First-principles data

A (211) slab of TaMn<sub>2</sub>Fe<sub>6</sub> in I4<sub>1</sub>/amd was studied in DFT (r2SCAN), where its γ<sub>surf</sub> equals 2.4 J/m2.
Within DFT (r2SCAN), a (100) slab of olivine magnesium orthosilicate is found to have a γ<sub>surf</sub> of 1.2 J/m2.
Within DFT (r2SCAN), a (001) slab of Ba<sub>2</sub>Sr<sub>2</sub>MnFeTaWO<sub>12</sub> in P-4 is found to have a γ<sub>surf</sub> of 1.1 J/m2.
Within DFT (r2SCAN), a (221) slab of Nb<sub>6</sub>VGe in Pm-3 is found to have a γ<sub>surf</sub> of 2.4 J/m2.
A (110) slab of RbAgF<sub>3</sub> in Pm-3m was studied in DFT (r2SCAN), where its γ<sub>surf</sub> equals 0.4 J/m2.
A (001) slab of LiMo<sub>4</sub>Co<sub>5</sub>Ge<sub>5</sub> in I-4 (without spin polarization) was studied in r²SCAN+rVV10 (remark: may be polar), where its γ<sub>surf</sub> equals 2.8 J/m2.
OsTiSrKO₆ (100) in F-43m, no. 216 was studied in r²SCAN+U, where its γ<sub>surf</sub> equals 1.2 J/m2.
Within DFT (r2SCAN), a (111) slab of SnTcO<sub>4</sub> in I4<sub>1</sub>md is found to have a γ<sub>surf</sub> of 1.7 J/m2.
Within DFT (r2SCAN), the (101) surface of NiPt in I41/amd is found to have a γ<sub>surf</sub> of 2.0 J/m2.
A (011) slab of Cs<sub>3</sub>SI in Cmcm was studied in DFT (r2SCAN), where its γ<sub>surf</sub> equals 0.1 J/m2.
Within DFT (r2SCAN), the (0001) surface of Al4Si4C7 in R-3m is found to have a γ<sub>surf</sub> of 1.1 J/m2.
A (201) slab of Mg<sub>2</sub>HfSe<sub>4</sub> in Cmmm was studied in r²SCAN+rVV10, where its γ<sub>surf</sub> equals 0.5 J/m2.